DFT results

Q: What does PBEsol on HSE06 geometries give for La at the Al position paired with Hf at the Al position in α-aluminum(III) oxide [R-3c] (charge 0, spin 1/2, about C3 symmetry, nucleus: La with 9 O at 2.16 to 2.98 Å, part of the defect, 3.0 Å from the atom with the most spin) (remark: hardly checked against measurements for such a metal; the isotropic part lacks core polarization)?
A: The ¹³⁹La Fermi contact hyperfine coupling is 26.0 MHz and the lanthanum-139 axial hyperfine parameter b (with A∥ = a + 2b) is 8.74 MHz.

Q: What does DD-PBE0 on HSE06 geometries give for N on O's site next to a vacancy of La in hexagonal La2O3 [P-3m1] (charge -3, spin 1/2, on the O site with 6 La at a mean 2.73 Å, about C1 symmetry, nucleus: La with 6 O at 2.38 to 2.75 Å and 1 N at 2.74 Å, 2.74 Å from the atom with the most spin, mean of 2 alike) (remark: the isotropic part lacks core polarization)?
A: The ¹³⁹La Fermi contact hyperfine coupling is -14.7 MHz and the lanthanum-139 axial hyperfine parameter b (with A∥ = a + 2b) is 1.66 MHz.